According to HSE06 hybrid DFT, Bi2Mn2O3Se2 (I4/mmm) (+3% uniaxial strain along [100], other dimensions held) (remark: not the ground state) has a maximum site-projected spin moment of 4.055 μB.

At the DFT-LDA level, orthorhombic lithium indium bromide (LiInBr4) (Cmmm, No. 65) shows a hole effective mass m_h* harmonically averaged over directions of 1.039 m₀.

At the BLYP+U level, Li2CoMn3O8 (R3m) (+1% biaxial strain in the (0001) plane) shows a maximum site-projected spin moment of 2.995 μB.

At the PET-OMat-S (machine-learned potential) level, hexagonal Cd3B2Ge3C2 (P-6m2, No. 187) shows a formation energy per atom of 0.9 eV/atom.